[PET-OMat-S (machine-learned potential)] L12 PtFe₃ (Pm3̄m), under uniaxial strain of +1% in the [001] direction: energy difference ΔE with respect to the unstrained lattice = 0.241 meV/atom, tension-positive uniaxial stress = 0.591 GPa